Computed values

Hf2NCl2 (space group R-3m), wavelength: 633, thickness: 10 | r2SCAN, for the best-conducting or the mean polarisation | energy of the lowest plasmon for the best-conducting or the mean polarisation: 21.90 eV
ZnTe (space group Pm-3m) | r2SCAN+rVV10, for the best-conducting or the mean polarisation | energy of the lowest plasmon for the best-conducting or the mean polarisation: 16.42 eV
Sc3HfC2 (space group R-3m) | r2SCAN, for the best-conducting or the mean polarisation (remark: above a zero of ε1 at 1.11 eV that is too damped to count) | energy of the lowest plasmon for the best-conducting or the mean polarisation: 15.09 eV
ZrCu5 (space group F-43m) | r2SCAN, for the best-conducting or the mean polarisation | energy of the lowest plasmon for the best-conducting or the mean polarisation: 9.99 eV
hexagonal intermetallic Ba$_{2}$PtCu (space group P6$_{3}$/mmc, hexagonal), wavelength: 633, thickness: 10 | PBEsol, for the best-conducting or the mean polarisation | energy of the lowest plasmon for the best-conducting or the mean polarisation: 7.02 eV
cubic barium iridium silicide BaIrSi (space group P2$_{1}$3, cubic) | r2SCAN, for the best-conducting or the mean polarisation (remark: above a zero of ε1 at 1.11 eV that is too damped to count) | energy of the lowest plasmon for the best-conducting or the mean polarisation: 12.33 eV
hexagonal barium actinium telluride BaAcTe$_{2}$ (space group P6$_{3}$/mmc, hexagonal), wavelength: 633, thickness: 200 | PBEsol, for the best-conducting or the mean polarisation | energy of the lowest plasmon for the best-conducting or the mean polarisation: 10.49 eV
LiCd3 (space group I4/mmm), wavelength: 300, thickness: 10 | PBEsol, for the best-conducting or the mean polarisation | energy of the lowest plasmon for the best-conducting or the mean polarisation: 8.12 eV
rhombohedral scandium zirconium nitride ScZrN$_{2}$ (space group R$\bar{3}$m, rhombohedral) | r2SCAN, for the best-conducting or the mean polarisation | energy of the lowest plasmon for the best-conducting or the mean polarisation: 2.37 eV
hexagonal intermetallic Sr$_{2}$CaGa$_{6}$ (space group P6/mmm, hexagonal) | r2SCAN, for the best-conducting or the mean polarisation (remark: above a zero of ε1 at 1.39 eV that is too damped to count) | energy of the lowest plasmon for the best-conducting or the mean polarisation: 12.05 eV
rhombohedral intermetallic Li$_{2}$Cd$_{2}$Al (space group R$\bar{3}$m, rhombohedral) | r2SCAN, for the best-conducting or the mean polarisation (remark: above a zero of ε1 at 1.12 eV that is too damped to count) | energy of the lowest plasmon for the best-conducting or the mean polarisation: 9.82 eV
trigonal intermetallic Li$_{6}$Cu$_{8}$Al$_{15}$ (space group P$\bar{3}$m1, trigonal) | r2SCAN, for the best-conducting or the mean polarisation (remark: above a zero of ε1 at 1.12 eV that is too damped to count) | energy of the lowest plasmon for the best-conducting or the mean polarisation: 15.70 eV
orthorhombic intermetallic CaNiIn$_{2}$ (space group Cmcm, orthorhombic) | r2SCAN, for the best-conducting or the mean polarisation | energy of the lowest plasmon for the best-conducting or the mean polarisation: 11.94 eV
tetragonal intermetallic PtInAl (space group P4/mmm, tetragonal) | r2SCAN, for the best-conducting or the mean polarisation (remark: above a zero of ε1 at 2.83 eV that is too damped to count) | energy of the lowest plasmon for the best-conducting or the mean polarisation: 14.79 eV
cubic intermetallic Ba$_{4}$PdHg$_{3}$ (space group Im$\bar{3}$m, cubic) | r2SCAN+rVV10, for the best-conducting or the mean polarisation | energy of the lowest plasmon for the best-conducting or the mean polarisation: 3.94 eV
hexagonal intermetallic SrIn$_{2}$ (space group P6$_{3}$/mmc, hexagonal) | r2SCAN+rVV10, for the best-conducting or the mean polarisation (remark: above a zero of ε1 at 0.32 eV that is too damped to count) | energy of the lowest plasmon for the best-conducting or the mean polarisation: 11.04 eV
orthorhombic intermetallic CaMgGa (space group Pnma, orthorhombic) | r2SCAN, for the best-conducting or the mean polarisation | energy of the lowest plasmon for the best-conducting or the mean polarisation: 11.86 eV
Cs2Mg4In2P3 (space group I4/mmm) | r2SCAN+rVV10, for the best-conducting or the mean polarisation | energy of the lowest plasmon for the best-conducting or the mean polarisation: 2.27 eV
cubic intermetallic AcPt$_{2}$ (space group Fd$\bar{3}$m, cubic) | r2SCAN, for the best-conducting or the mean polarisation | energy of the lowest plasmon for the best-conducting or the mean polarisation: 13.02 eV
NaCdIn2 (space group R-3m) | r2SCAN+rVV10, for the best-conducting or the mean polarisation | energy of the lowest plasmon for the best-conducting or the mean polarisation: 10.39 eV
YThTe4Cl (space group I4mm) | r2SCAN+rVV10, for the best-conducting or the mean polarisation | energy of the lowest plasmon for the best-conducting or the mean polarisation: 15.92 eV
tetragonal sodium thallium selenide Na$_{3}$TlSe (space group I4/mmm, tetragonal) | r2SCAN+rVV10, for the best-conducting or the mean polarisation | energy of the lowest plasmon for the best-conducting or the mean polarisation: 2.78 eV
hexagonal calcium nickel germanide Ca$_{7}$NiGe (space group P$\bar{6}$m2, hexagonal), wavelength: 633, thickness: 10 | PBEsol, for the best-conducting or the mean polarisation | energy of the lowest plasmon for the best-conducting or the mean polarisation: 3.61 eV
tetragonal intermetallic LiMg$_{2}$In (space group P4/mmm, tetragonal) | r2SCAN, for the best-conducting or the mean polarisation | energy of the lowest plasmon for the best-conducting or the mean polarisation: 11.20 eV
cubic intermetallic Y$_{2}$PtAg (space group Fm$\bar{3}$m, cubic) | r2SCAN, for the best-conducting or the mean polarisation | energy of the lowest plasmon for the best-conducting or the mean polarisation: 11.71 eV
monoclinic potassium gold carbide K$_{7}$AuC$_{58}$ (space group P2/m, monoclinic), wavelength: 633, thickness: 10 | r2SCAN, for the best-conducting or the mean polarisation | energy of the lowest plasmon for the best-conducting or the mean polarisation: 2.01 eV
Nb8MoC8 (space group P-31m), wavelength: 633, thickness: 10 | PBEsol, for the best-conducting or the mean polarisation (remark: above a zero of ε1 at 2.77 eV that is too damped to count) | energy of the lowest plasmon for the best-conducting or the mean polarisation: 22.90 eV
rhombohedral intermetallic Ca$_{2}$Cu$_{12}$Al$_{5}$ (space group R$\bar{3}$m, rhombohedral) | r2SCAN, for the best-conducting or the mean polarisation | energy of the lowest plasmon for the best-conducting or the mean polarisation: 13.45 eV
YNiPb (space group Pnma) | r2SCAN, for the best-conducting or the mean polarisation | energy of the lowest plasmon for the best-conducting or the mean polarisation: 13.95 eV
orthorhombic Se3 Sr1 Te3 Y2 (space group Pmmn, orthorhombic) | r2SCAN+rVV10, for the best-conducting or the mean polarisation (remark: above a zero of ε1 at 2.38 eV that is too damped to count) | energy of the lowest plasmon for the best-conducting or the mean polarisation: 16.46 eV
cubic intermetallic LiLu$_{2}$Ir (space group Fm$\bar{3}$m, cubic) | r2SCAN, for the best-conducting or the mean polarisation (remark: above a zero of ε1 at 1.89 eV that is too damped to count) | energy of the lowest plasmon for the best-conducting or the mean polarisation: 11.80 eV
tetragonal scandium titanium rhodium phosphide ScTiRh$_{5}$P$_{2}$ (space group P4/mmm, tetragonal) | r2SCAN, for the best-conducting or the mean polarisation | energy of the lowest plasmon for the best-conducting or the mean polarisation: 18.58 eV